Calculated properties

compound & symmetry & case & method & remark & magnetic moment [μB per atom] & experiment \\
\hline
cubic Sr$_{2}$MgIrO$_{6}$ & Fm-3m, cubic & (001)-plane biaxial strain: -1.2% & DFT (PBE) & not the ground state & 0.18 & - \\
titanite-type MnSi$_{2}$O$_{5}$ & - & - & PBE+U & - & 0.00 & - \\
rhombohedral La$_{2}$AlRuO$_{6}$ & R-3, rhombohedral & - & rSCAN & - & 0.10 & - \\
orthorhombic NbCoP & Pnma, orthorhombic & - & DFT (PBE) & - & 0.00 & - \\
VMoSe4 & P-6m2 & on the lattice of TaMoSe4 & DFT-LDA & - & 0.14 & - \\
tetragonal TaVN$_{2}$ & P4/mmm, tetragonal & - & DFT (PBEsol) & - & 0.17 & - \\
monoclinic ordered MnSe$_{0.5}$Te$_{0.5}$ & P2/m, monoclinic & +1.5% uniaxial strain parallel to [001] & r2SCAN meta-GGA & - & 0.00 & - \\
hexagonal Ca$_{3}$FeN$_{3}$ & P6$_{3}$/m, hexagonal & (0001)-plane biaxial strain: +0.5% & r2SCAN meta-GGA & - & 0.00 & - \\
CrTaC2 & P4/mmm & - & DFT (PBE) & - & 0.57 & - \\
L10 NiFe & P4/mmm & - & DFT (PBEsol) & - & 1.63 & Fe0.5Ni0.5 (alloy, Fm-3m): saturation moment per atom = 1.56 μB (single crystal, 300 K, disordered, volume magnetization) \\
orthorhombic Zr$_{11}$VO$_{24}$ & Pmm2, orthorhombic & (001)-plane biaxial strain: +3% & DFT (PBE) & - & 0.03 & - \\
orthorhombic VNiP & Pnma, orthorhombic & - & DFT (PBE) & - & 0.00 & - \\
Co4PtGe & P-6m2 & on the lattice of Co4NiGe & DFT (PBEsol) & - & 0.78 & - \\
Mo$_{6}$Co$_{7}$ μ phase & - & - & DFT (PBEsol) & - & 0.13 & - \\
rhombohedral TiVO$_{3}$ & R3c, rhombohedral & +2% (10-10) biaxial strain, out-of-plane dimension fixed & DFT (PBE) & - & 0.00 & - \\
cubic Ba$_{2}$TiMnO$_{6}$ & Fm-3m, cubic & - & r2SCAN meta-GGA & not the ground state & 0.30 & - \\
AgVSi2O6 & C2/c & - & r2SCAN meta-GGA & - & 0.20 & - \\
cubic PbCaFeBiO$_{6}$ & F-43m, cubic & - & revTPSS & - & 0.29 & - \\
GeNi2O4 & Fd-3m & - & RPBE & - & 0.55 & - \\
Ba2Mn3As2O2 & I4/mmm & - & HSEsol & not the ground state & 1.08 & - \\
monoclinic Li$_{4}$Fe$_{2}$O$_{5}$ & C2/c, monoclinic & - & r2SCAN meta-GGA & - & 0.00 & - \\
CoZnOS & P3m1 & -1.2% biaxial strain in the (0001) plane & DFT (PBEsol) & - & 0.73 & - \\
orthorhombic cobalt(II) tellurite & Pnma, orthorhombic & - & PBE+U & - & 0.60 & - \\
ferrite (elemental iron) & - & (001)-plane biaxial strain: +3% & WC & - & 2.20 & unstrained Fe (bcc, Im-3m): saturation moment per atom = 2.2 μB \\